Calculated properties

Q: What does harmonic transition-state theory on optB88-vdW//rev-vdW-DF2 give for COH(a) → OH(a) + C(a) on the rhodium (100) surface (remark: the same calculation in rev-vdW-DF2 missed its lab check on barriers)?
A: The log10 of the forward rate constant in s⁻¹ (200 °C) is 0.5, the log10 of the forward rate constant in s⁻¹ (300 °C) is 2.6, the log10 of the forward rate constant in s⁻¹ (400 °C) is 4.0 and the log10 of the backward rate constant in s⁻¹ (300 °C, per site at unit coverages) is -0.4.

Q: What does harmonic transition-state theory on RPBE//rev-vdW-DF2 give for the reaction Si(CH3)2(OCH(CH2N(CH3)2)(CH3))* → Si(CH3)(OCH(CH2N(CH3)2)(CH3))* + CH3* on Ni(111)?
A: The log10 of the forward rate constant in s⁻¹ (200 °C) is 5.3, the log10 of the forward rate constant in s⁻¹ (300 °C) is 6.6, the log10 of the forward rate constant in s⁻¹ (400 °C) is 7.5 and the log10 of the backward rate constant in s⁻¹ (300 °C, per site at unit coverages) is 6.0.

Task: estimate the harmonic transition-state theory on rev-vdW-DF2 result for the reaction Al(CH3)3* → Al(CH3)2* + CH3* on Al/Sc-terminated Al3Sc(111) precovered with 3.0 (Cp) per nm² (2.03 nm² cell) (remark: this method missed its lab check on clean surfaces' barriers; the surface itself rearranges; may include a further rebuilding of the surface).
Answer: log10 of the forward rate constant in s⁻¹ (200 °C) 2.8, log10 of the forward rate constant in s⁻¹ (300 °C) 4.0, log10 of the forward rate constant in s⁻¹ (400 °C) 4.9, log10 of the backward rate constant in s⁻¹ (300 °C, per site at unit coverages) 2.7 and log10 of the reaction probability per collision from the gas (300 °C, if the layer doesn't block it) -8.6

Task: estimate the harmonic transition-state theory on optB88-vdW//rev-vdW-DF2 result for the reaction Ir(MeCp)(chd)* → Ir(chd)* + (MeCp)* on Ir(211) (chd: 1,3-cyclohexadiene) (remark: the same calculation in rev-vdW-DF2 missed its lab check on barriers; an adsorbate's ring lies on the surface, and has nearly left its metal).
Answer: log10 of the forward rate constant in s⁻¹ (200 °C) 3.5, log10 of the forward rate constant in s⁻¹ (300 °C) 5.1 and log10 of the forward rate constant in s⁻¹ (400 °C) 6.3

Task: estimate the harmonic transition-state theory on r²SCAN+rVV10//rev-vdW-DF2 result for CH2CNH* → CHCNH* + H* on Pt(111) (remark: the same calculation in rev-vdW-DF2 missed its lab check on barriers).
Answer: log10 of the forward rate constant in s⁻¹ (200 °C) 5.8, log10 of the forward rate constant in s⁻¹ (300 °C) 7.2, log10 of the forward rate constant in s⁻¹ (400 °C) 8.2, log10 of the backward rate constant in s⁻¹ (300 °C, per site at unit coverages) 5.8 and log10 of the reaction probability per collision from the gas (300 °C) 0.0

Q: What does harmonic transition-state theory on rev-vdW-DF2 give for the reaction SiH2I2* → SiH2I* + I* on Si-terminated NbSi2(10-12) precovered with 7.8 CH3 per nm² (1.53 nm² cell) (remark: this method missed its lab check on clean surfaces' barriers; the surface itself rearranges; an adsorbed state may be short-lived; it may split as it lands; the saddle has no imaginary mode on a rigid slab; the layer rearranges into a higher form than its reference, and a lower one may exist; may include a further rebuilding of the surface; an earlier saddle may be higher)?
A: The log10 of the forward rate constant in s⁻¹ (200 °C) is 2.5, the log10 of the forward rate constant in s⁻¹ (300 °C) is 4.1 and the log10 of the forward rate constant in s⁻¹ (400 °C) is 5.2.

Q: What does harmonic transition-state theory on optB88-vdW//rev-vdW-DF2 give for the surface step AlCl* + H* → Al* + HCl* on a RuAl(110) surface terminated by both Al and Ru (remark: the same calculation in rev-vdW-DF2 missed its lab check on barriers; the path's real top is probably higher; only an estimate, as no saddle converged)?
A: The log10 of the forward rate constant in s⁻¹ (200 °C, per site at unit coverages) is -10.7, the log10 of the forward rate constant in s⁻¹ (300 °C, per site at unit coverages) is -6.2, the log10 of the forward rate constant in s⁻¹ (400 °C, per site at unit coverages) is -3.1 and the log10 of the backward rate constant in s⁻¹ (300 °C, per site at unit coverages) is 10.8.

Q: What does harmonic transition-state theory on RPBE//rev-vdW-DF2 give for the reaction HCOOH* → CHOH* + O* on Mo(110) precovered with 2.9 (CH3)3CN per nm² (1.75 nm² cell) (remark: the reactant is unbound in this method, so this means little)?
A: The log10 of the forward rate constant in s⁻¹ (200 °C) is 9.8, the log10 of the forward rate constant in s⁻¹ (300 °C) is 10.4 and the log10 of the forward rate constant in s⁻¹ (400 °C) is 10.8.

Q: What does harmonic transition-state theory on rev-vdW-DF2 give for the reaction AlH2(Cp)* → AlH(Cp)* + H* on Al/Cu-terminated η2-CuAl(001) (axes b < c < a) (remark: this method missed its lab check on barriers; no saddle was found on the path)?
A: The log10 of the forward rate constant in s⁻¹ (200 °C) is 10.0, the log10 of the forward rate constant in s⁻¹ (300 °C) is 10.7, the log10 of the forward rate constant in s⁻¹ (400 °C) is 11.2, the log10 of the backward rate constant in s⁻¹ (300 °C, per site at unit coverages) is 12.2 and the log10 of the reaction probability per collision from the gas (300 °C) is 0.0.

Q: What does harmonic transition-state theory on RPBE//rev-vdW-DF2 give for the fragmentation of adsorbed Ti(CH3)Cl3 into adsorbed Ti(CH3)Cl2 and one chlorine adatom on the Si-terminated (111) face of C54 TiSi2 precovered with titanium at an areal density of 17.6 atoms/nm² (1.36 nm² cell) (remark: the program warned about an electronic state; it may split as it lands; may be too fast, as any rise to the separated fragments isn't counted)?
A: The log10 of the forward rate constant in s⁻¹ (200 °C) is 12.3, the log10 of the forward rate constant in s⁻¹ (300 °C) is 12.4 and the log10 of the forward rate constant in s⁻¹ (400 °C) is 12.5.

Task: estimate the harmonic transition-state theory on r²SCAN+rVV10//rev-vdW-DF2 result for the reaction TiCpCl2* → TiCl2* + (Cp)* on Si-terminated TiSi(210) (axes b < c < a) (remark: the same calculation in rev-vdW-DF2 missed its lab check on barriers; DFT didn't follow the whole path).
Answer: log10 of the forward rate constant in s⁻¹ (200 °C) 0.5, log10 of the forward rate constant in s⁻¹ (300 °C) 2.8, log10 of the forward rate constant in s⁻¹ (400 °C) 4.4 and log10 of the backward rate constant in s⁻¹ (300 °C, per site at unit coverages) 8.9

Q: What does harmonic transition-state theory on r²SCAN+rVV10//rev-vdW-DF2 give for the dissociation step *COOH → *CO + *OH on the (100) facet of HfN terminated by both Hf and N (remark: the same calculation in rev-vdW-DF2 missed its lab check on barriers)?
A: The log10 of the forward rate constant in s⁻¹ (200 °C) is 8.6, the log10 of the forward rate constant in s⁻¹ (300 °C) is 9.3, the log10 of the forward rate constant in s⁻¹ (400 °C) is 9.8 and the log10 of the backward rate constant in s⁻¹ (300 °C, per site at unit coverages) is 0.3.